AlN, complex of Si on the Al site and Ti on the Al site, q = 0, point group C1 | RPBE at r2SCAN's lattice | average Si–N bond length over 3 bonds to the defect Si 1.763 Å